Simulation summary

Q: What does ωB97M-V//r²SCAN+rVV10 with a CCSD(T) cluster correction give for the reaction Ge2H6(g) + H* → GeH3* + GeH4(g) (exchange with a surface group; the molecule's Ge atom gives one of its own H atoms to the leaving group, and takes the surface's) at a surface Si atom on H-covered Si(001)-2×1, strained by +3.0% in its plane (2.51 nm² cell) (remark: not checked against measurements)?
A: The E_ads before reaction (negative = bound) is -0.52 eV, the energy of reaction between isolated reactants and isolated products is -0.17 eV, the product-complex energy relative to the separated reactants (products adsorbed, not yet desorbed) is -0.39 eV and the E_des (product) is 0.22 eV.